Simulation summary

According to DFT (r2SCAN), TiB2 (P6/mmm) (AlB2-type structure, in shear on (0001) along [2-1-10], other stresses relaxed) has a d(Ti–B) of the most stretched bond at shear strain γ = 38.5% of 2.959 Å.